Calculated properties

Within HISS, Ir6Zn3ZrAl2 (Immm) (biaxial ε∥ = -0.75%, (100) plane) is found to have a calculated band-gap energy of 0.00 eV. Within HSEsol, Mg2Mn2S3Te (Pm) is found to have a net magnetic moment μ of 0.00 μB per atom. Within vdW-DF3-opt2, TaNb3Se2 (P4mm) is found to have a cell volume per atom of 18.8 A^3/atom. RbH (P63/mmc) was studied in r²SCAN+D4, where its static εr equals 6.7. Within r2SCAN meta-GGA, Zr2CN4 (P-3m1) is found to have a conduction-band effective mass of 0.73 m₀. ordered Cd0.75Hg0.25Se (R3m) was studied in r2SCAN meta-GGA (remark: without LO-TO splitting), where its highest phonon wavenumber at q = 0 (without LO–TO splitting) equals 193 cm-1. Within rev-vdW-DF2, LaZnGa (Ima2) is found to have a density of states N(E) averaged over approximately EF ± 0.2 eV of 0.506 states/eV per atom. TiPtAl5 (P4/mmm) was studied in SCAN, where its density of states N(E) averaged over approximately EF ± 0.2 eV equals 0.449 states/eV per atom. Within AK13, Ga6N2PAs3 (P3m1) is found to have a calculated band-gap energy of 0.00 eV. ZrAu4 (I4/m) was studied in HISS, where its density of states N(E) averaged over approximately EF ± 0.2 eV equals 0.242 states/eV per atom. Within HSE06 hybrid DFT, Mg4HgS2Se3 (R3m) is found to have a density of 3.905 g/cm³, an average nearest-neighbor distance of 2.516 Å, a length of lattice vector a of 4.163 Å, a lattice constant c of 50.90 Å and an average distance from the Mg site to its 4 nearest neighbors of 2.529 Å. tetragonal ZrO2 was studied in HSE06 hybrid DFT, where its calculated band-gap energy equals 5.73 eV. Measurements on it find a band gap of 5.8 eV (tetragonal). K2BaTa2O7 (I4/mmm) was studied in r2SCAN meta-GGA, where its conduction-band effective mass equals 0.46 m₀. Ba2PbS3 (P-3m1) was studied in r2SCAN meta-GGA (remark: doubtful: two programs disagree under PBEsol), where its hole effective mass (harmonic mean over directions) equals 0.558 m₀. Within vdW-DF2, CuGe2As3 (Imm2) is found to have a ΔHf of -0.04 eV per atom. Within r2SCAN meta-GGA, Nb3Mo5 (P4mm) is found to have an ab-plane electron-phonon resistivity at 300 K of 5.332 μΩ cm, an e-ph resistivity at 300 K (I ∥ c) of 8.469 μΩ cm, a λep of 0.259 and an electron MFP at 300 K of 15.97 nm. SrMg2As2 (P-3m1) was studied in B3LYP, where its calculated smallest direct gap equals 2.681 eV. BaHfP2O8 (P-3m1) was studied in r2SCAN meta-GGA, where its cell volume per atom equals 15.0 A^3/atom. Within r2SCAN meta-GGA, SrScIr4 (F-43m) is found to have a lowest q = 0 optical phonon frequency ν_opt (minus sign if imaginary) of 58.44 cm-1. Within r2SCAN meta-GGA, HfZr3Ir4As4 (P-43m) is found to have a cell volume per atom of 19.1 A^3/atom. HfMoGa (P4/nmm) was studied in PBEsol+DMFT, where its maximum PM-phase persistent d-shell moment equals 0.018 μ_B, its largest instantaneous d-electron local moment equals 1.741 μ_B and its effective mass enhancement equals 1.048. BaSrHgP2 (Cmc21) was studied in DFT (PBEsol) (remark: without LO-TO splitting), where its highest phonon wavenumber at q = 0 (without LO–TO splitting) equals 253 cm-1. La2Hf2O7 (C2/m) was studied in OFR2 (remark: doubtful), where its hole effective mass (harmonic mean over directions) equals 1.814 m₀. Within DFT (PBEsol), W2IrCu (Cmmm) is found to have a bulk modulus of 305 GPa.